Simulation summary

Compound	Functional	Result
Nb (100) [Im-3m] grown on PrH2 (111) [Fm-3m]	r2SCAN+rVV10	work of separation per unit area 2.21 J m-2; shortest nearest-neighbor distance across the interface 1.97 angstrom; V_CPD 0.71 eV
Y3TaO7 (010) [C2221] grown on AlGa3N4 (010) [Cm] [wurtzite (11-20)]	r2SCAN+rVV10	work of separation per unit area 1.39 J m-2; shortest nearest-neighbor distance across the interface 1.74 angstrom; interfacial dipole 0.00 eV